Crystal & Space group & System & Functional & Remark & Result \\
\hline
In-Zn-O in the amorphous phase (In:Zn at. ratio 1:3) & - & O atom (bonded to 1 In and 3 Zn; 3.61 Å from the defect) (the lower in coupling of 2 such) at an O vacancy holding two H (charge +2; as one H on metal and a hydroxyl; the missing O was bonded to 1 In and 3 Zn; nearest metals Zn at 2.0 Å, Zn at 2.3 Å, Zn at 2.4 Å, In at 2.4 Å and Zn at 3.2 Å) & r2SCAN meta-GGA & such values missed their lab check; a learned potential made the glass & ¹⁷O quadrupole coupling constant (C_Q) -2.41 MHz; asymmetry ηQ of the quadrupole coupling tensor 0.74 \\
LuSi & Cmcm, No. 63 & interstitial Lu & RPBE & the same calculation in r2SCAN missed its lab check on diffusion in compounds; its lowest form is Lu on Si's site plus Si interstitial & Em along c 1.54 eV; Q∥c (formation plus migration), stoichiometric crystal at 300 °C 7.70 eV; activation energy for c-axis migration, measured from the lowest-lying metastable configuration on the path 0.99 eV \\
3C-SiC & - & In dopant on a Si site, q = -1, n_def = 1 × 10²⁰ cm⁻³, no scattering by free carriers & HSE06 (partly with r2SCAN force constants) + T-matrix and Boltzmann transport & the same calculation in r2SCAN missed its lab check on dopants that give free carriers; the defect's scattering is probably a little low; may not be converged in the phonon mesh; from a small supercell, whose images affect the defect strongly & lattice thermal conductivity (T = 300 K, boundary mean free path Λb = 20 nm) 31.6 W/m-K; lattice thermal conductivity (T = 300 K, boundary mean free path Λb = 100 nm) 70.9 W/m-K; lattice thermal conductivity (T = 300 K, boundary mean free path Λb = 1000 nm) 113 W/m-K \\
amorphous InGaZnO4 & - & Zn atom (bonded to 4 O; 3.07 Å from the defect) at an O vacancy holding two H (charge 0; as two H on metals; the missing O was bonded to 2 Ga and 1 Zn; nearest metals Ga at 1.7 Å, Ga at 1.9 Å, Zn at 2.0 Å, Zn at 3.8 Å and In at 3.9 Å) & r2SCAN meta-GGA & such values missed their lab check; a learned potential made the glass; the sign means little, as η is near 1 & QCC C_Q for Zn-67 -24.8 MHz; asymmetry ηQ of the quadrupole coupling tensor 0.98 \\